First-principles data

Within rev-vdW-DF2, monoclinic InPO (space group C2/m, no. 12) is found to have a lowest optical phonon at the zone centre (negative if imaginary) of 81.65 cm⁻¹.

Within HSE06+D3(BJ), triclinic IAtCl2 (space group P-1, no. 2) is found to have a lowest optical phonon at the zone centre (negative if imaginary) of 34.35 cm⁻¹.

Within r²SCAN+D3(BJ), orthorhombic SnH3Br (space group Cmc21, no. 36) is found to have a lowest optical phonon at the zone centre (negative if imaginary) of 30.56 cm⁻¹.

cubic In4Pt (space group Im-3m, no. 229) was studied in PET-OMat-S (machine-learned potential), where its lowest optical phonon at the zone centre (negative if imaginary) equals -68.57 cm⁻¹.

NbRuN (space group P4/nmm) was studied in BEEF-vdW, where its lowest optical phonon at the zone centre (negative if imaginary) equals 87.23 cm⁻¹.

Within PET-OMat-S (machine-learned potential), PdFe6 (space group C2/m) is found to have a lowest optical phonon at the zone centre (negative if imaginary) of 134.8 cm⁻¹.

InPSTe2 (space group Imm2) was studied in MACE-MPA-0 (machine-learned potential), where its lowest optical phonon at the zone centre (negative if imaginary) equals -231.6 cm⁻¹.

monoclinic PtPdCo4 (space group Cm, no. 8) was studied in EAM (force field), where its lowest optical phonon at the zone centre (negative if imaginary) equals 95.45 cm⁻¹.

cubic BiBa2AsO6 (space group Fm-3m, no. 225) was studied in GGA-PBEsol (remark: doubtful), where its lowest optical phonon at the zone centre (negative if imaginary) equals -35.08 cm⁻¹.

Within HSE, cubic HgNi4Hf (space group F-43m, no. 216) is found to have a lowest optical phonon at the zone centre (negative if imaginary) of 110.8 cm⁻¹.

orthorhombic FeVO4 (iron vanadate) (space group Cmmm, no. 65) was studied in PET-OMat-S (machine-learned potential), where its lowest optical phonon at the zone centre (negative if imaginary) equals -305.3 cm⁻¹.

Within PET-OMat-S (machine-learned potential), rhombohedral Ni2RuGe4 (space group R-3m, no. 166) is found to have a lowest optical phonon at the zone centre (negative if imaginary) of 93.32 cm⁻¹.

tetragonal CuPt5Co4 (space group P4/mmm, no. 123) was studied in MACE-MPA-0 (machine-learned potential), where its lowest optical phonon at the zone centre (negative if imaginary) equals 44.42 cm⁻¹.

Within PET-MAD-S 1.6 (machine-learned potential), NbRu8 (space group I4/mmm) is found to have a lowest optical phonon at the zone centre (negative if imaginary) of 125.5 cm⁻¹.

Within MACE-MPA-0 (machine-learned potential), tetragonal GaFeMn2 (space group P4/mmm, no. 123) is found to have a lowest optical phonon at the zone centre (negative if imaginary) of 123.7 cm⁻¹.

Within SevenNet-l3i5 (machine-learned potential), rhombohedral UKF6 (space group R-3, no. 148) is found to have a lowest optical phonon at the zone centre (negative if imaginary) of 59.41 cm⁻¹.

Within PET-OMAD-S (machine-learned potential), cubic Ba4P2S (space group Fd-3m, no. 227) is found to have a lowest optical phonon at the zone centre (negative if imaginary) of 30.68 cm⁻¹.

Within PET-OMat-S (machine-learned potential), Nb5MoSi2 (space group P-4m2) is found to have a lowest optical phonon at the zone centre (negative if imaginary) of 69.48 cm⁻¹.

monoclinic Au2Ba2Te2Se (space group C2/m, no. 12) was studied in PET-OMat-S (machine-learned potential), where its lowest optical phonon at the zone centre (negative if imaginary) equals 31.39 cm⁻¹.

Within GGA-PBEsol, triclinic C4H12I4N2 (space group P-1, no. 2) (at 3 GPa) is found to have a lowest optical phonon at the zone centre (negative if imaginary) of 48.32 cm⁻¹.

cubic CuCoSb (space group F-43m, no. 216) was studied in PET-OMat-S (machine-learned potential), where its lowest optical phonon at the zone centre (negative if imaginary) equals 151.1 cm⁻¹.

Ga2BN3 (space group Imm2) (at 7.5 GPa) was studied in GGA-PBEsol, where its lowest optical phonon at the zone centre (negative if imaginary) equals 177.9 cm⁻¹.

NbPd3Pt5 (space group Imm2) was studied in MACE-MPA-0 (machine-learned potential), where its lowest optical phonon at the zone centre (negative if imaginary) equals 88.21 cm⁻¹.

Within PET-OMat-S (machine-learned potential), tetragonal Sn2InCo9 (space group P4/mmm, no. 123) is found to have a lowest optical phonon at the zone centre (negative if imaginary) of 46.94 cm⁻¹.

hexagonal K6AsBi (space group P-6m2, no. 187) was studied in GGA-PBEsol, where its lowest optical phonon at the zone centre (negative if imaginary) equals 36.24 cm⁻¹.

TaMnRh6 (space group P4/mmm) was studied in SevenNet-l3i5 (machine-learned potential), where its lowest optical phonon at the zone centre (negative if imaginary) equals 50.12 cm⁻¹.

tetragonal PtCoSi (space group P4/nmm, no. 129) was studied in PET-OMat-S (machine-learned potential), where its lowest optical phonon at the zone centre (negative if imaginary) equals 83.29 cm⁻¹.

rhombohedral Mo2Ba3O9 (space group R-3m, no. 166) was studied in PET-OMat-S (machine-learned potential), where its lowest optical phonon at the zone centre (negative if imaginary) equals -131.4 cm⁻¹.

rhombohedral Cu3K2RbP2 (space group R-3m, no. 166) was studied in PET-MAD-S 1.6 (machine-learned potential), where its lowest optical phonon at the zone centre (negative if imaginary) equals 56.17 cm⁻¹.

Within SevenNet-0 (machine-learned potential), MoAu3 (space group Pmmn) (remark: doubtful: it relaxed to a cell whose proportions differ from the given one's by over 8%) is found to have a lowest optical phonon at the zone centre (negative if imaginary) of 40.99 cm⁻¹.

orthorhombic AgPt5 (space group Cmmm, no. 65) was studied in EAM (force field), where its lowest optical phonon at the zone centre (negative if imaginary) equals 88.98 cm⁻¹.

tetragonal BiSnInMg (space group P4mm, no. 99) was studied in GGA-PBEsol, where its lowest optical phonon at the zone centre (negative if imaginary) equals 18.52 cm⁻¹.